[MACE-MPA-0 (machine-learned potential)] Li4TaBiV2O12 (#146), +1.6% (0001) biaxial strain: strain energy = 3.218 meV atom⁻¹, mean biaxial stress (tension positive) = 2.963 GPa